Simulation summary

formula; case; theory; remark; thermodynamically stable charge state for EF at the GaN valence band maximum [e]; q(EF = E_CBM), GaN [e]
an N vacancy with added F near the interface of pseudomorphic Al0.25Ga0.75N on GaN(0001); 1.6 Å into the Al0.25Ga0.75N from interface 2, the N face, (000-1), of GaN against Al0.25Ga0.75N; TASK; "one site in one model; shallow levels aren't counted"; 2; 0.00
V_N defect in the interface region of SiO2 on GaN(1-100); 3.3 Å deep in GaN, measured from interface 1, 4-fold coordinated by Ga; HISS; "one site in one model; shallow levels aren't counted"; 3; -1
an N vacancy with added H and F near the interface of Si3N4 on the polar faces of GaN; 1.4 Å into the GaN from interface 1, the Ga face, (0001), of GaN against Si3N4; HISS; "one site in one model; shallow levels aren't counted"; 3; 1